First-principles data

Formula & Symmetry & System & Functional & Remark & Result \\
\hline
BeGeSb$_{2}$ & I$\bar{4}$2d & $\mathrm{Pb_{Ge}}$ defect, 1 out of 10 & CAM-B3LYP & - & computed widest gap near the Fermi level 2.782 eV; computed gap between filled and empty levels 2.782 eV \\
ordered ZnSe$_{0.375}$Te$_{0.625}$ & P3m1 & $\mathrm{Sb_{Se}}$ defect (site 3 of 3), 1 out of 9 & HSE06 & doubtful & computed widest gap near the Fermi level 1.406 eV \\
Mg2Ge & P31m & neutral Ge vacancy (site 2 of 2), 27-atom cell & rev-vdW-DF2 & - & density of states within about 0.4 eV of the Fermi level 0.283 states/eV per atom \\
PtK$_{4}$P$_{2}$ & R$\bar{3}$m & $\mathrm{V_{P}}^{0}$ defect, 28-atom supercell & HSE06 & - & density of states within about 0.4 eV of the Fermi level 0.518 states/eV per atom \\